With r2SCAN meta-GGA, we obtain for SnAlNb6 [#200] (remark: doubtful: the cell and its end members may not have kept one structure) an energy of mixing ΔE_mix (reference states: Nb3Al and Nb3Sn, both in space group Pm-3n) of 5.468 meV/atom.